PBEsol run on (100) orthorhombic Cu2GeSe3 surface, 8.0 Å film finished: average nearest-neighbor distance ⟨d_NN⟩ = 2.350 angstrom, z_max − z_min of the slab's atomic positions = 6.489 angstrom, min. internuclear distance = 2.319 angstrom
PBE+D3(BJ) run on AsI3 [P-31m], sheet, 1 layer finished: average nearest-neighbor distance ⟨d_NN⟩ = 2.871 angstrom, thickness d from the bottommost to the topmost atom = 3.364 angstrom, unit-cell parameter a = 7.104 angstrom
LDA run on (001) cubic MnSe surface [Fm-3m, no. 225], 5.1 Å film finished: average nearest-neighbor distance ⟨d_NN⟩ = 2.487 angstrom, z_max − z_min of the slab's atomic positions = 3.014 angstrom, min. internuclear distance = 2.487 angstrom
PBEsol run on (010) orthorhombic WP2 surface [Cmc21, no. 36], 22.3 Å film finished: average nearest-neighbor distance ⟨d_NN⟩ = 2.270 angstrom, z_max − z_min of the slab's atomic positions = 21.29 angstrom, min. internuclear distance = 2.146 angstrom
PBEsol run on CuBiS2 [Pnma], (100) surface, 12.3 Å film finished: average nearest-neighbor distance ⟨d_NN⟩ = 2.360 angstrom, z_max − z_min of the slab's atomic positions = 10.98 angstrom, min. internuclear distance = 2.218 angstrom
PBE run on (001) monoclinic Pd2SiGe surface [P21, no. 4], 5.4 Å film finished: average nearest-neighbor distance ⟨d_NN⟩ = 2.416 angstrom, z_max − z_min of the slab's atomic positions = 4.020 angstrom, min. internuclear distance = 2.364 angstrom
PBE run on (110) zinc blende TiC surface [F-43m, no. 216], 8.4 Å film finished: average nearest-neighbor distance ⟨d_NN⟩ = 1.998 angstrom, z_max − z_min of the slab's atomic positions = 6.554 angstrom, min. internuclear distance = 1.979 angstrom
PBEsol run on (110) tetragonal MnAu4 surface [I4/m, no. 87], 4.6 Å film finished: average nearest-neighbor distance ⟨d_NN⟩ = 2.685 angstrom, z_max − z_min of the slab's atomic positions = 3.224 angstrom, min. internuclear distance = 2.655 angstrom
LDA run on (010) monoclinic AlGaAs2 surface [Cm, no. 8], 6.0 Å film finished: average nearest-neighbor distance ⟨d_NN⟩ = 2.420 angstrom, z_max − z_min of the slab's atomic positions = 4.403 angstrom, min. internuclear distance = 2.395 angstrom
PBEsol run on (110) zinc blende GaN surface, 8.1 Å film finished: average nearest-neighbor distance ⟨d_NN⟩ = 1.901 angstrom, z_max − z_min of the slab's atomic positions = 6.431 angstrom, min. internuclear distance = 1.844 angstrom
PBE+D3(BJ) run on γ-InSe [R3m, no. 160], freestanding sheet, 1 layer finished: average nearest-neighbor distance ⟨d_NN⟩ = 2.660 angstrom, thickness d from the bottommost to the topmost atom = 5.389 angstrom, unit-cell parameter a = 4.022 angstrom
PBE+D3(BJ) run on trigonal SnSSe [P3m1, no. 156], freestanding sheet, 5 layers finished: average nearest-neighbor distance ⟨d_NN⟩ = 2.639 angstrom, thickness d from the bottommost to the topmost atom = 26.82 angstrom, average interlayer distance d = 5.935 angstrom
PBEsol run on (001) orthorhombic SnBi surface [Cmce, no. 64], 9.7 Å film finished: average nearest-neighbor distance ⟨d_NN⟩ = 3.076 angstrom, z_max − z_min of the slab's atomic positions = 7.651 angstrom, min. internuclear distance = 3.007 angstrom
r2SCAN run on LaSiGeTaO8 [I-4m2], (100) surface, 3.5 Å film finished: average nearest-neighbor distance ⟨d_NN⟩ = 1.765 angstrom, z_max − z_min of the slab's atomic positions = 2.769 angstrom, min. internuclear distance = 1.589 angstrom
PBE run on (100) monoclinic TeSe surface [C2, no. 5], 11.0 Å film finished: average nearest-neighbor distance ⟨d_NN⟩ = 2.520 angstrom, z_max − z_min of the slab's atomic positions = 9.537 angstrom, min. internuclear distance = 2.476 angstrom
PBEsol run on ZnSiAsSb [R3m], (11-20) surface, 4.1 Å film finished: average nearest-neighbor distance ⟨d_NN⟩ = 2.368 angstrom, z_max − z_min of the slab's atomic positions = 2.775 angstrom, min. internuclear distance = 2.284 angstrom
PBE run on (100) orthorhombic MgZr2TiBi2 surface [Immm, no. 71], 8.3 Å film finished: average nearest-neighbor distance ⟨d_NN⟩ = 2.977 angstrom, z_max − z_min of the slab's atomic positions = 7.265 angstrom, min. internuclear distance = 2.851 angstrom
PBEsol run on (10-11) rhombohedral PdIr surface [R-3m, no. 166], 7.1 Å film finished: average nearest-neighbor distance ⟨d_NN⟩ = 2.631 angstrom, z_max − z_min of the slab's atomic positions = 6.355 angstrom, min. internuclear distance = 2.584 angstrom
PBEsol run on MgPb, (100) slab, about 11 Å thick (on the ordered crystal's own axes), with Zn for the outermost Mg finished: average nearest-neighbor distance ⟨d_NN⟩ = 3.055 angstrom, thickness d from the bottommost to the topmost atom = 8.150 angstrom, substituent–host NN distance in the slab = 2.961 angstrom
PBEsol run on (11-20) rhombohedral NaCrSe2 surface [R-3m, no. 166], 5.6 Å film finished: average nearest-neighbor distance ⟨d_NN⟩ = 2.559 angstrom, z_max − z_min of the slab's atomic positions = 4.279 angstrom, min. internuclear distance = 2.400 angstrom
PBE run on TiV4Si3 [I4/mcm], (101) surface, 4.2 Å film finished: average nearest-neighbor distance ⟨d_NN⟩ = 2.428 angstrom, z_max − z_min of the slab's atomic positions = 2.639 angstrom, min. internuclear distance = 2.354 angstrom
PBE run on LiAg [P63/mmc], (10-10) surface, 5.1 Å film finished: average nearest-neighbor distance ⟨d_NN⟩ = 2.722 angstrom, z_max − z_min of the slab's atomic positions = 4.465 angstrom, min. internuclear distance = 2.699 angstrom
r2SCAN run on (001) orthorhombic perovskite SrHfO3 surface [Pnma, no. 62], 5.7 Å film finished: average nearest-neighbor distance ⟨d_NN⟩ = 2.073 angstrom, z_max − z_min of the slab's atomic positions = 4.735 angstrom, min. internuclear distance = 1.933 angstrom
PBEsol run on (010) orthorhombic TaNbW2Mo2 surface [Amm2, no. 38], 6.8 Å film finished: average nearest-neighbor distance ⟨d_NN⟩ = 2.712 angstrom, z_max − z_min of the slab's atomic positions = 4.630 angstrom, min. internuclear distance = 2.679 angstrom
LDA run on (11-20) hexagonal MoP surface, 6.4 Å film finished: average nearest-neighbor distance ⟨d_NN⟩ = 2.384 angstrom, z_max − z_min of the slab's atomic positions = 5.029 angstrom, min. internuclear distance = 2.351 angstrom
PBE run on (110) zinc blende BP surface, 6.4 Å film finished: average nearest-neighbor distance ⟨d_NN⟩ = 1.915 angstrom, z_max − z_min of the slab's atomic positions = 5.097 angstrom, min. internuclear distance = 1.892 angstrom
PBE run on Ga3AlAs4 [P3m1], (11-20) surface, 6.1 Å film finished: average nearest-neighbor distance ⟨d_NN⟩ = 2.470 angstrom, z_max − z_min of the slab's atomic positions = 4.511 angstrom, min. internuclear distance = 2.434 angstrom
rev-vdW-DF2 run on orthorhombic PbSe [Cmcm, no. 63], freestanding sheet, 2 layers finished: average nearest-neighbor distance ⟨d_NN⟩ = 2.831 angstrom, thickness d from the bottommost to the topmost atom = 8.845 angstrom, average interlayer distance d = 5.995 angstrom
PBE run on (10-10) trigonal K2Pb2Si2O7 surface [P-3, no. 147], 9.9 Å film finished: average nearest-neighbor distance ⟨d_NN⟩ = 1.904 angstrom, z_max − z_min of the slab's atomic positions = 8.701 angstrom, min. internuclear distance = 1.644 angstrom
r2SCAN run on MoW3S4Te4, freestanding sheet finished: average nearest-neighbor distance ⟨d_NN⟩ = 2.522 angstrom, thickness d from the bottommost to the topmost atom = 3.362 angstrom, unit-cell parameter a = 6.731 angstrom, mean W–neighbor distance (6 nearest neighbors) = 2.572 angstrom, mean Mo–neighbor distance (6 nearest neighbors) = 2.575 angstrom
PBEsol run on marcasite-type RuSb2 [Pnnm], (010) surface, 16.7 Å film finished: average nearest-neighbor distance ⟨d_NN⟩ = 2.591 angstrom, z_max − z_min of the slab's atomic positions = 15.32 angstrom, min. internuclear distance = 2.496 angstrom
PBEsol run on WSiC2 [P63mc], (11-20) surface, 6.2 Å film finished: average nearest-neighbor distance ⟨d_NN⟩ = 1.868 angstrom, z_max − z_min of the slab's atomic positions = 4.897 angstrom, min. internuclear distance = 1.788 angstrom